Computed values

According to DD-PBE0 on HSE06 geometries, the v(Al)-Ga(Al) complex in alpha-aluminum(III) oxide (charge -2, spin 1/2, about C1 symmetry, nucleus: Al with 6 O at 1.83 to 2.00 Å, 2.0 Å from the atom with the most spin) (remark: the isotropic part lacks core polarization) has an isotropic ²⁷Al hyperfine coupling a of -11.6 MHz and an axial ²⁷Al hyperfine coupling b (A∥ = a + 2b) of 1.04 MHz.
According to PBEsol on HSE06 geometries, the Sc(Al)-Hf(Al) complex in wurtzite aluminium nitride (#186) (charge -1, spin 1, about Cs symmetry, nucleus: Al with 4 N at 1.88 to 1.90 Å, 5.39 Å from the atom with the most spin, mean of 2 alike) (remark: the isotropic part lacks core polarization) has an isotropic ²⁷Al hyperfine coupling a of 5.26 MHz and an axial ²⁷Al hyperfine coupling b (A∥ = a + 2b) of 0.30 MHz.